First-principles data

| crystal | symmetry | case | theory | remark | result |
|---|---|---|---|---|---|
| Sr2LuSbO6 | C2/m | - | r2SCAN meta-GGA | - | median energy of optical transitions 9.725 eV |
| B7As3Bi4 | R3m | - | DFT (PBEsol) | - | DOS within ~0.4 eV of EF 0.050 states/eV per atom |
| cubic AgTaO3 | Pm-3m | lattice parameters set to KTaO3 values | r2SCAN meta-GGA | - | electron band mass 0.36 m₀ |
| hexagonal LaNi | P63/mmc | - | MACE-MPA-0 (machine-learned potential) | - | atomic volume 23.4 Å^3/atom |
| TiVO4 | I-4m2 | -0.75% biaxial strain in the (001) plane | r2SCAN meta-GGA | - | magnetic moment 0.17 μ_B/atom |
| monoclinic Hf2ZrTiSe8 | P2 | (100) in-plane biaxial strain of -1.6% | rev-vdW-DF2 | - | DOS within ~0.4 eV of EF 0.237 states/eV per atom; strain energy 5.190 meV/atom; average of the two in-plane principal stresses (tension taken as positive) -2.037 GPa |
| rhombohedral LaYO3 | R-3 | R-3 ordering, 50% unlike pairs | SevenNet-l3i5+D3(BJ) (machine-learned potential) | - | atomic volume 16.0 Å^3/atom |
| hexagonal Ti3Cu2In3 | P-62m | - | HSE06 hybrid DFT | doubtful | atomic volume 17.3 Å^3/atom |
| tetragonal WAl8 | I4/mmm | - | SevenNet-0 (machine-learned potential) | doubtful: it relaxed to a cell whose proportions differ from the given one's by over 8% | second-order elastic constant C11 86.55 GPa; second-order elastic constant C12 105.5 GPa; second-order elastic constant C13 78.16 GPa; second-order elastic constant C33 101.0 GPa; second-order elastic constant C44 -6.43 GPa |
| orthorhombic Cl | Cmce | - | HSE06+D3 | - | calculated band-gap energy 4.38 eV |
| cubic Ti2Pt6B | Fm-3m | lattice parameters set to Ti2Co6B values | WC | - | DOS within ~0.2 eV of EF 1.029 states/eV per atom |
| orthorhombic Cr6FeCoB4 | Amm2 | (001) in-plane biaxial strain of +1.6% | DFT (PBEsol) | - | DOS within ~0.4 eV of EF 0.782 states/eV per atom; strain energy 8.481 meV/atom; average of the two in-plane principal stresses (tension taken as positive) 9.490 GPa |
| trigonal Ge6SSe3Te2 | P3m1 | - | GLLB-SC | - | mh* (harmonic average over directions) 0.430 m₀ |
| trigonal Pb5SnS3Te3 | P3m1 | uniaxially strained by +2.4% along [0001] | HSE06 hybrid DFT | - | calculated min. direct gap 0.958 eV; strain energy 2.131 meV/atom; uniaxial stress (tension positive) 0.804 GPa |
| orthorhombic SnSi2O6 | C222 | - | rev-vdW-DF2 | - | calculated min. direct gap 3.401 eV |
| Fe2Al9 | P21/c | - | MN12-SX | - | DOS within ~0.4 eV of EF 0.310 states/eV per atom |
| tetragonal Sc3Au2Ga | P4/mmm | - | SevenNet-l3i5 (machine-learned potential) | - | enthalpy of formation -0.76 eV/atom |
| CsSrBi | P4/nmm | at 1 GPa | mBJ | - | strong optical absorption onset E_onset at 10 μm⁻¹ 2.380 eV; optical reflectivity at a wavelength of 589 nm 27.38 %; 589 nm refractive index 3.194; Im(ñ) at 589 nm 0.062; 193 nm refractive index 0.940; Im(ñ) at 193 nm 1.119 |
| monoclinic Pd3CoPtNi5 | Pm | (001) in-plane biaxial strain of +3% | BEEF-vdW | - | magnetic moment 0.66 μ_B/atom |
| tetragonal MoPt5Cu4 | P4/mmm | - | r2SCAN meta-GGA | - | atomic volume 13.8 Å^3/atom |
| tetragonal CsPb2F5 | I4/mmm | - | DD-r²SCANH | - | calculated min. direct gap 6.266 eV |
| tetragonal In2AlP2As | I4/mmm | - | PET-OMAD-S (machine-learned potential) | - | second-order elastic constant C44 25.43 GPa; isotropic Poisson ratio (VRH) 0.298; longitudinal wave velocity of the polycrystalline aggregate 4.865 km s⁻¹; polycrystalline transverse sound velocity 2.609 km s⁻¹; Debye temperature from elastic wave velocities 322.0 K |
| tetragonal La2Pt4GaAl3 | P-4m2 | - | PET-OMat-S (machine-learned potential) | - | atomic volume 19.8 Å^3/atom |
| trigonal CoPt | P-3m1 | (0001) in-plane biaxial strain of +1% | PBEsol+DMFT | - | long-time d-shell moment in the paramagnet (maximum over sites) 1.260 μB; maximum short-time (τ = 0) d-shell moment 1.784 μB; quasiparticle mass enhancement factor m*/mb 2.729 |
| In2AgSb | P4/mmm | - | DFT (PBEsol) | - | atomic volume 23.5 Å^3/atom |
| orthorhombic KFeHf2O6 | Amm2 | - | DFT (PBEsol) | not the ground state | atomic volume 13.6 Å^3/atom |
| cubic MgTi2O4 | - | - | PBEsol+DMFT | - | long-time d-shell moment in the paramagnet (maximum over sites) 0.410 μB; maximum short-time (τ = 0) d-shell moment 1.348 μB; quasiparticle mass enhancement factor m*/mb 1.756 |
| Na4ZnAs2 | R-3m | - | DFT (PBEsol) | - | enthalpy of formation -0.38 eV/atom |
| cubic MnNi7 | Im-3m | - | HSE06 hybrid DFT | doubtful; without LO-TO splitting | maximum zone-center phonon frequency (no LO-TO splitting) 309 cm⁻¹ |
| monoclinic GaSb2Se | C2/m | initial structure: C2/m | DFT (PBEsol) | - | atomic volume 30.1 Å^3/atom |
| rhombohedral Ta5C4N | R-3m | - | DFT-LDA | - | DOS within ~0.2 eV of EF 0.311 states/eV per atom |
| tetragonal FePd6Pt | P4/mmm | - | DFT (PBEsol) | - | calculated density 12.91 g/cc; mean NN distance 2.691 angstrom; cell parameter a 3.855 angstrom; lattice parameter c 7.701 angstrom; avg. NN distance at the Pt site (12 neighbors) 2.755 angstrom |